First-principles data

[r2SCAN with spin–orbit coupling] barium platinum oxide (Ba2Pt3O8) in C2/m, mobile electrons (remark: The undoped crystal's own electrons and holes change the coefficient by 10 μV/K or more up to 10¹⁸ per cm³ at 900 K, and the second set's often at heavier doping and lower temperature too. Those values hang on the gap, and on giving electrons and holes the same relaxation time. r2SCAN usually makes a gap too narrow. HSE06 gives these bands a gap of 2.56 eV): maximum power factor divided by relaxation time at 300 K = 9.5 ×10¹⁰ W/(m K² s), maximum power factor divided by relaxation time at 600 K = 12 ×10¹⁰ W/(m K² s), maximum power factor divided by relaxation time at 900 K = 13 ×10¹⁰ W/(m K² s)
[r2SCAN with spin–orbit coupling] lithium calcium aluminum nitride (LiCaAlN2) in P21/c, mobile electrons: thermoelectric power (TEP) at 900 K with doping of 1e+18 per cubic centimetre = -716 μV/K, thermoelectric power (TEP) at 900 K with doping of 1e+19 per cubic centimetre = -518 μV/K, thermoelectric power (TEP) at 900 K with doping of 1e+20 per cubic centimetre = -321 μV/K, thermoelectric power (TEP) at 900 K with doping of 1e+21 per cubic centimetre = -137 μV/K
[r²SCAN] antifluorite PbMg2: average vibrational frequency of the magnesium atoms = 189 1/cm, average vibrational frequency of the lead atoms = 75 1/cm
[r²SCAN] Co2MnSn in Fm-3m (remark: without LO-TO splitting): highest Γ-point phonon frequency = 249 1/cm
[r2SCAN+rVV10] CdHg2Te2S in Cmc21, absolute temperature 300 K: a-axis κ_ph within one 100 nm crystallite = 0.32 W/(m K), single-grain lattice thermal conductivity κ_l (b axis, 100 nm grain) = 0.34 W/(m K), lattice contribution to the thermal conductivity along c within one grain of size 100 nm = 0.42 W/(m K)
[r²SCAN] InYTeO6 in P-31c: average vibrational frequency of the yttrium atoms = 171 1/cm, average vibrational frequency of the indium atoms = 179 1/cm, average vibrational frequency of the tellurium atoms = 261 1/cm, average vibrational frequency of the oxygen atoms = 452 1/cm
[HSE06 with spin–orbit coupling] CdBeSi2As4 in I-4, hole carriers: thermoelectric power (TEP) at 300 K with doping of 1e+18 per cubic centimetre = 401 μV/K, thermoelectric power (TEP) at 300 K with doping of 1e+19 per cubic centimetre = 231 μV/K, thermoelectric power (TEP) at 300 K with doping of 1e+20 per cubic centimetre = 117 μV/K, thermoelectric power (TEP) at 300 K with doping of 1e+21 per cubic centimetre = 50 μV/K
[r²SCAN] scandium carbide (Sc4C3) in I-43d: position of the strongest infrared absorption band = 324 1/cm, intensity of the strongest infrared line = 6053 km/mol, combined IR intensity of all vibrational modes = 17959 km/mol, highest polar longitudinal optical phonon frequency = 660 1/cm